compound	symmetry	system	method	computed band-gap energy [eV]	observed
Co2AlNi	No. 47	-	GGA-PBE	0.00	-
ordered AlP0.25As0.75	No. 25	(001) biaxial strain, ε = +2%	PBEsol+D3(BJ)	1.06	-
Pd2Ni3	No. 12	alternating spin-up and spin-down (010) planes	GGA-PBE	0.00	-
ordered W0.5Mo0.5N	No. 25	uniaxial strain ε = +0.75% along [100]	vdW-DF-cx	0.00	-
La2BiAlO6	P-6m2	-	r²SCAN	2.58	-
NaBi2NbO6	P4mm	-	GW (G₀W₀@PBE)	2.27	-
SnSi2Ge3	I-4m2	-	r²SCAN	0.43	-
MgCo2O4	No. 59	(100) biaxial strain, ε = -1.2%	GGA-PBE	0.61	-
HfSeTe	P2/m	+1.2% uniaxial strain along [100]	LDA+SOC	0.00	-
ordered Si1.5Ge1.5N4	No. 146	-	GGA-PBE	3.17	-
SiSe2	No. 152	(0001) biaxial strain, ε = +0.5%	GW (G₀W₀@PBEsol)	2.30	unstrained SiSe2 (phase not stated): band gap 2.4 eV
InBiS2	P3m1	at 4.5 GPa	GGA-PBEsol	0.00	-